Task: estimate the DFT-HSE06 result for the point defect v_P in zinc-blende GaP (total magnetization (μB): 0 for q = +3, 1 for q = +2) (remark: one charge is never the lowest (negative U); such values missed their lab check).
Answer: free-to-bound emission linewidth at 0 K (electron capture in charge state +3) 0.15 eV

Task: estimate the DFT-HSE06 result for the point defect Tc_Sn in rutile SnO2 [P4_2/mnm, tetragonal] (total magnetization (μB): 2 for q = +1, 3 for q = 0) (remark: such values missed their lab check).
Answer: PL FWHM (0 K, hole capture, initial charge 0) 0.51 eV

Q: What does DFT-r2SCAN give for the Bi_Si-Sb_Si associate in diamond cubic Si [Fd-3m, cubic] (total magnetization (μB): 0 for q = +2, 1 for q = +1) (remark: the pair isn't bound at some charges; depends on the cell's size; such values missed their lab check)?
A: The free-to-bound emission linewidth at 0 K (electron capture in charge state +2) is 0.04 eV and the PL FWHM (0 K, hole capture, initial charge +1) is 0.05 eV.

Q: What does DFT-HSE06 give for interstitial N in HfZrO4 [Pc] (net spin 0 μB at charge +5 and 1 μB at charge +4, in a metastable form at charge +5) (remark: a lower electronic state was found; one charge is never the lowest (negative U); an unsure charge correction; a lower structure may be missing; such values missed their lab check)?
A: The free-to-bound emission linewidth at 0 K (electron capture in charge state +5) is 0.50 eV.